hybrid DFT (HSE06) predicts that an O vacancy with added F near the interface of amorphous HfO2 on amorphous Al2O3 (0.1 Å into the amorphous Al2O3 from interface 1) (remark: one site in one model; the defect moves or rebonds away from this site; a lower structure may be missing; includes a wider rearrangement of the stack; not checked against measurements) has a binding energy (positive if bound) relative to interstitial F 5.2 Å into the amorphous HfO2 (Fermi level at the VBM of amorphous HfO2) of -0.07 eV and a binding energy (positive if bound) relative to interstitial F 5.2 Å into the amorphous HfO2 (Fermi level at mid-gap of amorphous HfO2) of -0.07 eV.